First-principles data

AlN (aluminium nitride), Cr(Al), net charge 0, electron spin 3/2, roughly Cs local symmetry / r2SCAN on HSE06 geometries / integrated spin density summed over all Al sites 0.11 electrons / integrated spin density summed over all Cr sites 2.73 electrons / integrated spin density summed over all N sites 0.16 electrons
alpha-aluminium oxide (No. 167), (Zn(Al)–Mg(Al)) defect complex, q = +1, S = 3/2, approximately C1 symmetry / r2SCAN on HSE06 geometries / integrated spin density summed over all Al sites -0.05 electrons / integrated spin density summed over all Mg sites 0.00 electrons / integrated spin density summed over all O sites 2.87 electrons / integrated spin density summed over all Zn sites 0.18 electrons